First-principles data

[GGA-PBEsol] Ru2Al3 (I4/mmm), Co on Al's site, the 2a Al site (remark: it's magnetic in only some functionals): m_loc(Co defect), sign relative to the total moment of the cell = 1.44 Bohr magnetons
[B3LYP-D4/C-PCM] first intermediate in the aqueous cleavage of the Si-Si bond of SiHF2-SiH3 (a cluster model of silicon) by F⁻, 3 further explicit waters, etchant at 1 mol/L, associative path; at this point: adduct: Si–Si(leaving group) distance = 2.355 Å
[LAK + Landauer transport] Al substituting for Cu at the (211) twin boundary in θ-CuAl2, with 1.36 solute atoms per square nanometre (remark: the same calculation in r2SCAN missed its lab check on pure metals' clean boundaries; may include another fault beside the boundary; may not be converged): solute-induced increase in specific grain boundary resistance = 0.022 fΩ m², area-specific resistance = 0.969 fΩ m², mean electron reflectivity = 47.5 %, area-normalized Landauer conductance = 0.4898 ×10¹⁵ S/m²
[PBEsol ΔSCF on HSE06 geometries] SiO2 on Si(001) under 1.5% biaxial tension, O atom (bonded to 2 Si at 1.63 to 1.65 Å with an angle of 132°; 3.4 Å from the defect's centre; 1.7 Å into the amorphous SiO2 from the interface) at an O vacancy (charge 0; 0.3 Å into the Si from the interface) in a stack (remark: atoms' shifts narrowly missed their lab check; one small model of the interface): change in the same atom's O 1s binding energy on introducing the defect = 0.02 eV, initial-state O 1s binding energy shift relative to the same atom in the defect-free structure = 0.05 eV, screening part of the defect-induced O 1s core-level shift (same atom, with vs. without the defect) = -0.03 eV
[PBEsol (partly with r²SCAN force constants) + T-matrix and Boltzmann transport] zinc-blende indium monophosphide (F-43m), H on the P site, H relaxes away from the ideal site, net defect charge +2, phonon scattering by carriers not included (remark: the same calculation in r2SCAN missed its lab check on dopants that give free carriers; the defect's scattering is probably a little low): threshold defect concentration (10% decrease in lattice thermal conductivity κ_lat, 300 K) = 4.9e+17 per cm³, threshold defect concentration (50% decrease in lattice thermal conductivity κ_lat, 300 K) = 1.3e+19 per cm³
[r²SCAN] fcc Al(111) with 3.6 Cl atoms per nm², deposited at random and annealed, mean of 2 samples, 111 Å² surface cell (remark: not checked against measurements): share of surface-reflected electrons that conserve k∥ = 0.66, interband reflection probability of electrons = 0.07
[ωB97M-V/C-PCM//B3LYP-D4] the aqueous cleavage of the Si-N bond of Si(NHSiH3)2(OH)-NHSiH3 (a cluster model of silicon nitride) by H2PO4⁻, 3 further explicit waters, etchant at 1 mol/L, associative path (remark: this method missed its lab check; the change with temperature is unreliable; ωB97M-V's Si-N barriers are far below those from measured etch rates): log10 of the Eyring rate constant per bond (s⁻¹) at 80 °C and 1 M etchant = 3.0, log10 of the Eyring rate constant per bond (s⁻¹) at 160 °C and 1 M etchant = 2.9
[HSE] interstitial H near the interface of pseudomorphic Si0.75Ge0.25 on Si(001), 8.3 Å into the Si0.75Ge0.25 from interface 1, bonded to 2 Si at charge +1, bonded to 1 Si at charge -1 (remark: one site in one model; a metastable level; this method missed its lab check; includes rebonding): vertical transition level relative to the valence band maximum of Si0.75Ge0.25, q = -1 → 0 = 0.03 eV, E(q = 0, geometry of q = -1) − E(q = 0, relaxed geometry) = 0.19 eV, offset ΔQ of the potential energy minima in the configuration coordinate diagram, 0/-1 = 5.6 amu^½ Å